compound; symmetry; method; result
monoclinic NaGeNbO₅; P2₁/c; r²SCAN + SOC; "valence spin splitting 0.00 meV; valence spin splitting coefficient α 0.00 eV Å; conduction spin splitting 0.00 meV; conduction spin splitting coefficient α 0.00 eV Å"
tetragonal Cs₇O₂Br₃; I4/mmm; r²SCAN + SOC; "valence spin splitting 0.00 meV; valence spin splitting coefficient α 0.00 eV Å; conduction spin splitting 0.00 meV; conduction spin splitting coefficient α 0.00 eV Å"
orthorhombic Rb₂Na₂ZrTe₄; C222; r²SCAN + SOC; "valence spin splitting 7 meV; valence spin splitting coefficient α 0.15 eV Å; conduction spin splitting 0.00 meV; conduction spin splitting coefficient α 0.10 eV Å"
tetragonal Ba₈Sb₄OF₂; I4/mmm; r²SCAN + SOC; "valence spin splitting 0.00 meV; valence spin splitting coefficient α 0.00 eV Å; conduction spin splitting 0.00 meV; conduction spin splitting coefficient α 0.00 eV Å"
HgPbP14; Pnma; r²SCAN + SOC; "valence spin splitting 0.00 meV; valence spin splitting coefficient α 0.00 eV Å; conduction spin splitting 0.00 meV; conduction spin splitting coefficient α 0.00 eV Å"
K2TlBiCl6; R3; r²SCAN + SOC; "valence spin splitting 0.00 meV; valence spin splitting coefficient α 0.15 eV Å; conduction spin splitting 98 meV; conduction spin splitting coefficient α 0.75 eV Å"
hexagonal potassium diselenide; P6̄2m; r²SCAN + SOC; "valence spin splitting 0.00 meV; conduction spin splitting 0.00 meV"
triclinic C₁₇H₁₁BCl₂F₂N₂O₂; P1̄; r²SCAN + SOC; "valence spin splitting 0.00 meV; valence spin splitting coefficient α 0.00 eV Å; conduction spin splitting 0.00 meV; conduction spin splitting coefficient α 0.00 eV Å"
trigonal Rb₃CaGe₂Cl₉; P3̄m1; r²SCAN + SOC; "valence spin splitting 0.00 meV; valence spin splitting coefficient α 0.00 eV Å; conduction split off energy 0.19 eV; conduction spin splitting 0.00 meV; conduction spin splitting coefficient α 0.00 eV Å"
trigonal Fr₃LaBi₂O₆; P3̄m1; r²SCAN + SOC; "valence spin splitting 0.00 meV; valence spin splitting coefficient α 0.00 eV Å; conduction spin splitting 0.00 meV; conduction spin splitting coefficient α 0.00 eV Å"
NaAlH3; Imm2; r²SCAN + SOC; "valence spin splitting 0.00 meV; conduction spin splitting 0.00 meV"
monoclinic TlNbO(P₂O₇); P2₁/c; r²SCAN + SOC; "valence spin splitting 0.00 meV; valence spin splitting coefficient α 0.00 eV Å; conduction spin splitting 0.00 meV; conduction spin splitting coefficient α 0.00 eV Å"